compound, symmetry, system, method, remark, lattice thermal conductivity at 200 K [W/(m K)], lattice thermal conductivity at 400 K [W/(m K)], lattice thermal conductivity at 600 K [W/(m K)]
zinc blende Ge0.5Si0.5, -, "sodium interstitial, ordered model, charge +1, no free-carrier scattering, 1e20 defects/cm³", r²SCAN + T-matrix and Boltzmann transport, "this method missed its lab check on dopants that give free carriers; the real, disordered material conducts heat much less well", 125, 66.7, 46.4
ZnInGaO4, R3m, "vacancy on O's site, ordered model, (1 Zn + 3 In)-coordinated O site, charge +2, no free-carrier scattering, 1e20 defects/cm³, averaged over directions", HSE06 (partly with r²SCAN force constants) + T-matrix and Boltzmann transport, "the same calculation in r2SCAN missed its lab check on dopants that give free carriers; the defect's scattering is probably a little low; the real, disordered material conducts heat much less well; a lower structure may have been missed; this charge state may not be the stable one", 32.9, 15.2, 9.97
C, Fd-3m, "substitutional bismuth atom, charge +1, no free-carrier scattering, 1e20 defects/cm³", PBEsol (partly with r²SCAN force constants) + T-matrix and Boltzmann transport, "the same calculation in r2SCAN missed its lab check on dopants that give free carriers; from a small supercell, whose images affect the defect strongly", 444, 413, 383
BN, F-43m, "V_N, charge +1, no free-carrier scattering, 1e20 defects/cm³", r²SCAN + T-matrix and Boltzmann transport, this method missed its lab check on dopants that give free carriers; the defect's scattering is probably a little low; a lower structure may have been missed; this charge state may not be the stable one, 777, 312, 249
wurtzite ZnO, -, "V_O, neutral, 1e20 defects/cm³, averaged over directions", HSE06 (partly with r²SCAN force constants) + T-matrix and Boltzmann transport, the same calculation in r2SCAN missed its lab check; a lower structure may have been missed; this charge state may not be the stable one, 55.7, 27.2, 17.7
4H-SiC, -, "tungsten-on-carbon substitution, 4H polytype, hexagonal (h) C site, neutral, W relaxed off the site, like an interstitial beside a vacancy, 1e20 defects/cm³, averaged over directions", r²SCAN + T-matrix and Boltzmann transport, this method missed its lab check, 143, 81.7, 62.0
c-BP, -, "lithium interstitial, charge +1, no free-carrier scattering, 1e20 defects/cm³", PBEsol (partly with r²SCAN force constants) + T-matrix and Boltzmann transport, the same calculation in r2SCAN missed its lab check on dopants that give free carriers, 664, 267, 170
β-Ga2O3, -, "V_O, threefold (two tetrahedral Ga neighbors) O site, charge +2, no free-carrier scattering, 1e20 defects/cm³, averaged over directions", r²SCAN + T-matrix and Boltzmann transport, this method missed its lab check on dopants that give free carriers; the defect's scattering is probably a little low; a lower structure may have been missed; this charge state may not be the stable one, 20.3, 10.6, 7.36